First-principles data

CdGa<sub>2</sub>SiO<sub>6</sub> (P-3m1) | r²SCAN+D3(BJ) | m<sub>h</sub>* (harmonic average over directions): 1.297 mₑ
Ta2Nb7 (C2/m), +2% biaxial strain in the (100) plane | HSE06 (remark: doubtful) | ΔE vs. the undeformed cell: 3.242 meV per atom